[PBEsol + Boltzmann transport] Al/Cu(110) (fcc) with one Al adatom per cell, 108 Å² surface cell (remark: the same calculation in r2SCAN missed its lab check): surface diffuseness 1 − p (0 = fully specular) = 0.335, direction-averaged (ρ − ρ_bulk)·d per surface of a thick film = 4.39 μΩ cm nm, resistivity increase due to surface scattering times film thickness, per surface, for thick films carrying current along [1-10] = 3.40 μΩ cm nm, resistivity increase due to surface scattering times film thickness, per surface, for thick films carrying current along [001] = 5.39 μΩ cm nm, diffuse electron scattering cross section per defect = 24.3 Å², Δ(ρt)/nd with nd in nm⁻² (clean surface as reference) = 3.18 μΩ cm nm
[r2SCAN + Boltzmann transport] CsCl-type RuAl(110) roughened by 0.5 monolayer of its own atoms on random lattice sites, mean of 2 samples, 101 Å² surface cell (remark: this method missed its lab check on pure metals; a lower electronic state was found but not used): surface diffuseness 1 − p (0 = fully specular) = 0.770, direction-averaged (ρ − ρ_bulk)·d per surface of a thick film = 8.40 μΩ cm nm, resistivity increase due to surface scattering times film thickness, per surface, for thick films carrying current along [001] = 4.76 μΩ cm nm, resistivity increase due to surface scattering times film thickness, per surface, for thick films carrying current along [1-10] = 12.04 μΩ cm nm
[LAK + Boltzmann transport] fcc Al(100) with a thin melt-quenched TiN overlayer, layer of 44 atoms per nm², mean of 2 samples, 128 Å² surface cell (remark: the same calculation in r2SCAN missed its lab check; a learned potential made the layer; so thin a layer can crystallize, which makes the result depend on the cell): surface diffuseness 1 − p (0 = fully specular) = 0.886, excess resistivity × film thickness per surface, thick-film limit = 10.26 μΩ cm nm
[LAK + Boltzmann transport] hexagonal close-packed Ru(10-10) with randomly deposited, annealed F at an areal density of 7.6 atoms/nm², mean of 2 samples, cut with its top layer 0.78 Å above the next, 92 Å² surface cell (remark: the same calculation in r2SCAN missed its lab check): surface diffuseness 1 − p (0 = fully specular) = 0.810, direction-averaged (ρ − ρ_bulk)·d per surface of a thick film = 5.47 μΩ cm nm, resistivity increase due to surface scattering times film thickness, per surface, for thick films carrying current along [1-210] = 7.28 μΩ cm nm, resistivity increase due to surface scattering times film thickness, per surface, for thick films carrying current along [0001] = 3.67 μΩ cm nm
[PBEsol + Boltzmann transport] O-covered fcc Rh(111) with one adatom in each (1×1) surface unit cell in an ordered array, primitive surface cell (remark: the same calculation in r2SCAN missed its lab check; the layer's order was imposed; the layer has no moiré or disorder to scatter from): surface diffuseness 1 − p (0 = fully specular) = 0.516, excess resistivity × film thickness per surface, thick-film limit = 2.70 μΩ cm nm
[PBEsol + Boltzmann transport] Al-terminated L12 Al3Sc(100) with one adsorbed N atom per cell, 134 Å² surface cell (remark: the same calculation in r2SCAN missed its lab check on pure metals): surface diffuseness 1 − p (0 = fully specular) = 0.539, excess resistivity × film thickness per surface, thick-film limit = 14.33 μΩ cm nm, diffuse electron scattering cross section per defect = 69.4 Å², Δ(ρt)/nd with nd in nm⁻² (clean surface as reference) = 18.48 μΩ cm nm
[PBEsol + Boltzmann transport] CsCl-type RhAl(110) with one surface Al vacancy per cell, 100 Å² surface cell (remark: the same calculation in r2SCAN missed its lab check on pure metals; a wider cell would probably scatter more): surface diffuseness 1 − p (0 = fully specular) = 0.285, direction-averaged (ρ − ρ_bulk)·d per surface of a thick film = 7.89 μΩ cm nm, resistivity increase due to surface scattering times film thickness, per surface, for thick films carrying current along [001] = 9.02 μΩ cm nm, resistivity increase due to surface scattering times film thickness, per surface, for thick films carrying current along [1-10] = 6.73 μΩ cm nm, diffuse electron scattering cross section per defect = 18.3 Å², Δ(ρt)/nd with nd in nm⁻² (clean surface as reference) = 5.08 μΩ cm nm
[LAK + Boltzmann transport] C54 TiSi2(001) with 3.8 Cl atoms per nm², deposited at random and annealed, mean of 2 samples, 157 Å² surface cell, with a the shortest axis and c the longest (remark: the same calculation in r2SCAN missed its lab check on pure metals; the bare face reconstructs in this cell; the samples are probably one ordered structure): surface diffuseness 1 − p (0 = fully specular) = 0.334, direction-averaged (ρ − ρ_bulk)·d per surface of a thick film = 5.47 μΩ cm nm, resistivity increase due to surface scattering times film thickness, per surface, for thick films carrying current along [100] = 5.03 μΩ cm nm, resistivity increase due to surface scattering times film thickness, per surface, for thick films carrying current along [010] = 5.93 μΩ cm nm
[r2SCAN + Boltzmann transport] Si-terminated fluorite CoSi2(111) with one adsorbed Ru atom per cell, cut with its top layer 0.77 Å above the next (Co) layer, 147 Å² surface cell (remark: this method missed its lab check on pure metals): surface diffuseness 1 − p (0 = fully specular) = 0.705, excess resistivity × film thickness per surface, thick-film limit = 13.30 μΩ cm nm, diffuse electron scattering cross section per defect = 57.4 Å², Δ(ρt)/nd with nd in nm⁻² (clean surface as reference) = 10.84 μΩ cm nm
[PBEsol + SOC + Boltzmann transport] S/Ir(100) (fcc) with one S adatom per cell, 118 Å² surface cell (remark: the same calculation in r2SCAN missed its lab check): surface diffuseness 1 − p (0 = fully specular) = 0.479, excess resistivity × film thickness per surface, thick-film limit = 3.68 μΩ cm nm, diffuse electron scattering cross section per defect = 24.8 Å², Δ(ρt)/nd with nd in nm⁻² (clean surface as reference) = 1.91 μΩ cm nm
[r2SCAN + Boltzmann transport] H adatom on bcc Mo(111), one per surface cell, 155 Å² surface cell (remark: this method missed its lab check): surface diffuseness 1 − p (0 = fully specular) = 0.946, excess resistivity × film thickness per surface, thick-film limit = 10.93 μΩ cm nm, diffuse electron scattering cross section per defect = -1.6 Å², Δ(ρt)/nd with nd in nm⁻² (clean surface as reference) = -0.18 μΩ cm nm
[PBEsol + Boltzmann transport] ScAl(110), CsCl structure type, smooth bare surface, primitive surface cell (remark: the same calculation in r2SCAN missed its lab check on pure metals; the bare face reconstructs in a wider cell): surface diffuseness 1 − p (0 = fully specular) = 0.033, direction-averaged (ρ − ρ_bulk)·d per surface of a thick film = 1.24 μΩ cm nm, resistivity increase due to surface scattering times film thickness, per surface, for thick films carrying current along [001] = 0.11 μΩ cm nm, resistivity increase due to surface scattering times film thickness, per surface, for thick films carrying current along [1-10] = 2.36 μΩ cm nm, diffuse scattering fraction 1 - p before relaxation (0 for specular scattering) = 0.029, Δρ·d per surface, thick-film limit, p = 0 = 37.96 μΩ cm nm
[r2SCAN + Boltzmann transport] CsCl-type IrAl(110) with 4.0 Cl atoms per nm², deposited at random and annealed, mean of 2 samples, 101 Å² surface cell (remark: this method missed its lab check on pure metals; a wider cell would probably scatter more): surface diffuseness 1 − p (0 = fully specular) = 0.425, direction-averaged (ρ − ρ_bulk)·d per surface of a thick film = 18.48 μΩ cm nm, resistivity increase due to surface scattering times film thickness, per surface, for thick films carrying current along [001] = 11.87 μΩ cm nm, resistivity increase due to surface scattering times film thickness, per surface, for thick films carrying current along [1-10] = 24.86 μΩ cm nm
[r2SCAN + Boltzmann transport] aluminum-terminated CsCl-type NiAl(111) surface after adsorption of one oxygen atom per cell, 128 Å² surface cell (remark: this method missed its lab check on pure metals): surface diffuseness 1 − p (0 = fully specular) = 0.798, excess resistivity × film thickness per surface, thick-film limit = 12.60 μΩ cm nm, diffuse electron scattering cross section per defect = 2.9 Å², Δ(ρt)/nd with nd in nm⁻² (clean surface as reference) = 0.46 μΩ cm nm
[PBEsol + SOC + Boltzmann transport] bcc W(100) under a thin melt-quenched Ta layer, layer of 30 atoms per nm², mean of 2 samples, 161 Å² surface cell (remark: the same calculation in r2SCAN missed its lab check; a learned potential made the layer; the bare face reconstructs in this cell; so thin a layer can crystallize, which makes the result depend on the cell; the samples are probably one ordered structure): surface diffuseness 1 − p (0 = fully specular) = 0.576, excess resistivity × film thickness per surface, thick-film limit = 11.64 μΩ cm nm
[PBEsol + Boltzmann transport] fluorite AuAl2(110) with a flat, clean surface, 153 Å² surface cell (remark: the same calculation in r2SCAN missed its lab check on pure metals; the bare face reconstructs in this cell): surface diffuseness 1 − p (0 = fully specular) = 0.289, direction-averaged (ρ − ρ_bulk)·d per surface of a thick film = 5.07 μΩ cm nm, resistivity increase due to surface scattering times film thickness, per surface, for thick films carrying current along [1-10] = 3.40 μΩ cm nm, resistivity increase due to surface scattering times film thickness, per surface, for thick films carrying current along [001] = 6.70 μΩ cm nm, diffuse scattering fraction 1 - p before relaxation (0 for specular scattering) = 0.229, Δρ·d per surface, thick-film limit, p = 0 = 17.57 μΩ cm nm
[PBEsol + Boltzmann transport] MnP-type NiSi(010) capped with a thin melt-quenched TaN layer, layer of 44 atoms per nm², mean of 2 samples, 114 Å² surface cell (remark: the same calculation in r2SCAN missed its lab check on pure metals; a learned potential made the layer): surface diffuseness 1 − p (0 = fully specular) = 0.919, direction-averaged (ρ − ρ_bulk)·d per surface of a thick film = 19.98 μΩ cm nm, resistivity increase due to surface scattering times film thickness, per surface, for thick films carrying current along [100] = 15.18 μΩ cm nm, resistivity increase due to surface scattering times film thickness, per surface, for thick films carrying current along [001] = 24.78 μΩ cm nm
[r2SCAN + Boltzmann transport] Al-terminated θ-CuAl2(110) under a thin melt-quenched TiN layer, layer of 44 atoms per nm², mean of 2 samples, cut with its top layer 1.35 Å above the next (Al) layer, termination variant 1, 163 Å² surface cell (remark: this method missed its lab check on pure metals; a learned potential made the layer; so thin a layer can crystallize, which makes the result depend on the cell): surface diffuseness 1 − p (0 = fully specular) = 0.925, direction-averaged (ρ − ρ_bulk)·d per surface of a thick film = 12.11 μΩ cm nm, resistivity increase due to surface scattering times film thickness, per surface, for thick films carrying current along [001] = 11.20 μΩ cm nm, resistivity increase due to surface scattering times film thickness, per surface, for thick films carrying current along [1-10] = 13.02 μΩ cm nm
[PBEsol + Boltzmann transport] Mo/Si-terminated A15 Mo3Si(100) with a flat, clean surface, 95 Å² surface cell (remark: the same calculation in r2SCAN missed its lab check on pure metals): surface diffuseness 1 − p (0 = fully specular) = 0.119, direction-averaged (ρ − ρ_bulk)·d per surface of a thick film = 2.37 μΩ cm nm, thick-film resistivity increase times thickness per surface for current along the lower-resistivity of two perpendicular in-plane axes = 2.16 μΩ cm nm, surface-scattering resistivity contribution times thickness, per surface of a thick film, with current along the more resistive of two perpendicular in-plane directions = 2.58 μΩ cm nm, diffuse scattering fraction 1 - p before relaxation (0 for specular scattering) = 0.132, Δρ·d per surface, thick-film limit, p = 0 = 19.84 μΩ cm nm
[LAK + Boltzmann transport] MnP-type NiSi(010) with one surface Si vacancy per cell, 114 Å² surface cell (remark: the same calculation in r2SCAN missed its lab check on pure metals): surface diffuseness 1 − p (0 = fully specular) = 0.679, direction-averaged (ρ − ρ_bulk)·d per surface of a thick film = 14.76 μΩ cm nm, resistivity increase due to surface scattering times film thickness, per surface, for thick films carrying current along [100] = 12.70 μΩ cm nm, resistivity increase due to surface scattering times film thickness, per surface, for thick films carrying current along [001] = 16.83 μΩ cm nm, diffuse electron scattering cross section per defect = 31.8 Å², Δ(ρt)/nd with nd in nm⁻² (clean surface as reference) = 6.92 μΩ cm nm
[r2SCAN + Boltzmann transport] CsCl-type OsAl(110) capped with a thin melt-quenched SiO2 layer, layer of 38 atoms per nm², mean of 2 samples, 102 Å² surface cell (remark: this method missed its lab check on pure metals; a learned potential made the layer; the bare face reconstructs in this cell): surface diffuseness 1 − p (0 = fully specular) = 0.777, direction-averaged (ρ − ρ_bulk)·d per surface of a thick film = 8.51 μΩ cm nm, resistivity increase due to surface scattering times film thickness, per surface, for thick films carrying current along [001] = 4.72 μΩ cm nm, resistivity increase due to surface scattering times film thickness, per surface, for thick films carrying current along [1-10] = 12.31 μΩ cm nm
[r2SCAN + Boltzmann transport] flat, adsorbate-free Si-terminated (111) surface of B20-CoSi, cut with its top layer 0.24 Å above the next (Co) layer, primitive surface cell (remark: this method missed its lab check on pure metals; leaves out conduction by topological surface states; a lower electronic state was found but not used): surface diffuseness 1 − p (0 = fully specular) = 0.490, excess resistivity × film thickness per surface, thick-film limit = 110.42 μΩ cm nm, diffuse scattering fraction 1 - p before relaxation (0 for specular scattering) = 0.499, Δρ·d per surface, thick-film limit, p = 0 = 225.39 μΩ cm nm
[PBEsol + Boltzmann transport] bare, step-free CuAl2-type Zr2Si(101) surface with Zr as the terminating layer, cut with its top layer 0.38 Å above the next (Si) layer, primitive surface cell (remark: the same calculation in r2SCAN missed its lab check on pure metals): surface diffuseness 1 − p (0 = fully specular) = 0.690, direction-averaged (ρ − ρ_bulk)·d per surface of a thick film = 35.15 μΩ cm nm, resistivity increase due to surface scattering times film thickness, per surface, for thick films carrying current along [010] = 25.44 μΩ cm nm, resistivity increase due to surface scattering times film thickness, per surface, for thick films carrying current along [10-1] = 44.71 μΩ cm nm, diffuse scattering fraction 1 - p before relaxation (0 for specular scattering) = 0.697, Δρ·d per surface, thick-film limit, p = 0 = 50.98 μΩ cm nm
[r2SCAN + Boltzmann transport] Al-terminated L10 TiAl(001) with a flat, clean surface, primitive surface cell (remark: this method missed its lab check on pure metals): surface diffuseness 1 − p (0 = fully specular) = 0.018, excess resistivity × film thickness per surface, thick-film limit = 0.22 μΩ cm nm, diffuse scattering fraction 1 - p before relaxation (0 for specular scattering) = 0.018, Δρ·d per surface, thick-film limit, p = 0 = 12.13 μΩ cm nm
[LAK + Boltzmann transport] fcc Cu(110) with a thin melt-quenched TaN overlayer, layer of 44 atoms per nm², mean of 2 samples, 108 Å² surface cell (remark: the same calculation in r2SCAN missed its lab check; a learned potential made the layer): surface diffuseness 1 − p (0 = fully specular) = 0.986, direction-averaged (ρ − ρ_bulk)·d per surface of a thick film = 13.00 μΩ cm nm, resistivity increase due to surface scattering times film thickness, per surface, for thick films carrying current along [1-10] = 12.73 μΩ cm nm, resistivity increase due to surface scattering times film thickness, per surface, for thick films carrying current along [001] = 13.28 μΩ cm nm
[r2SCAN + Boltzmann transport] W(100) (bcc) + 8.1 at./nm² O (random deposition + anneal), mean of 2 samples, 161 Å² surface cell (remark: this method missed its lab check; the bare face reconstructs in this cell): surface diffuseness 1 − p (0 = fully specular) = 0.778, excess resistivity × film thickness per surface, thick-film limit = 15.13 μΩ cm nm
[PBEsol + Boltzmann transport] C1-structure NiSi2(111) with Si termination and one F adatom per simulation cell, cut with its top layer 0.78 Å above the next (Ni) layer, 151 Å² surface cell (remark: the same calculation in r2SCAN missed its lab check on pure metals): surface diffuseness 1 − p (0 = fully specular) = 0.526, excess resistivity × film thickness per surface, thick-film limit = 14.91 μΩ cm nm, diffuse electron scattering cross section per defect = 4.3 Å², Δ(ρt)/nd with nd in nm⁻² (clean surface as reference) = 1.22 μΩ cm nm
[PBEsol + Boltzmann transport] face-centred cubic aluminum (111) with 3.6 × 10¹⁸ chlorine atoms per m², deposited randomly and annealed, mean of 2 samples, 111 Å² surface cell (remark: the same calculation in r2SCAN missed its lab check): surface diffuseness 1 − p (0 = fully specular) = 0.622, excess resistivity × film thickness per surface, thick-film limit = 5.56 μΩ cm nm
[LAK + Boltzmann transport] D513 Ni2Al3(11-20) with one adsorbed F atom per cell, 135 Å² surface cell (remark: the same calculation in r2SCAN missed its lab check on pure metals): surface diffuseness 1 − p (0 = fully specular) = 0.240, direction-averaged (ρ − ρ_bulk)·d per surface of a thick film = 7.59 μΩ cm nm, resistivity increase due to surface scattering times film thickness, per surface, for thick films carrying current along [0001] = 8.47 μΩ cm nm, resistivity increase due to surface scattering times film thickness, per surface, for thick films carrying current along [1-100] = 6.71 μΩ cm nm, diffuse electron scattering cross section per defect = 23.1 Å², Δ(ρt)/nd with nd in nm⁻² (clean surface as reference) = 7.30 μΩ cm nm
[r2SCAN + Boltzmann transport] I4/mmm Pt2Si(112) under a thin melt-quenched TiN layer, layer of 44 atoms per nm², mean of 2 samples, 137 Å² surface cell (remark: this method missed its lab check on pure metals; a learned potential made the layer; so thin a layer can crystallize, which makes the result depend on the cell): surface diffuseness 1 − p (0 = fully specular) = 0.957, direction-averaged (ρ − ρ_bulk)·d per surface of a thick film = 28.70 μΩ cm nm, resistivity increase due to surface scattering times film thickness, per surface, for thick films carrying current along [11-1] = 25.82 μΩ cm nm, resistivity increase due to surface scattering times film thickness, per surface, for thick films carrying current along [1-10] = 31.51 μΩ cm nm
[r2SCAN + Boltzmann transport] CsCl-type RuSi(110) with one adsorbed Cl atom per cell, 96 Å² surface cell (remark: this method missed its lab check on pure metals; a wider cell would probably scatter more): surface diffuseness 1 − p (0 = fully specular) = 0.310, direction-averaged (ρ − ρ_bulk)·d per surface of a thick film = 10.16 μΩ cm nm, resistivity increase due to surface scattering times film thickness, per surface, for thick films carrying current along [001] = 5.53 μΩ cm nm, resistivity increase due to surface scattering times film thickness, per surface, for thick films carrying current along [1-10] = 14.99 μΩ cm nm, diffuse electron scattering cross section per defect = 3.4 Å², Δ(ρt)/nd with nd in nm⁻² (clean surface as reference) = 1.12 μΩ cm nm
[r2SCAN + Boltzmann transport] L12 Zr3Al(111) with a flat, clean surface, primitive surface cell (remark: this method missed its lab check on pure metals; a lower electronic state was found but not used): surface diffuseness 1 − p (0 = fully specular) = 0.870, excess resistivity × film thickness per surface, thick-film limit = 21.67 μΩ cm nm, diffuse scattering fraction 1 - p before relaxation (0 for specular scattering) = 0.870, Δρ·d per surface, thick-film limit, p = 0 = 24.90 μΩ cm nm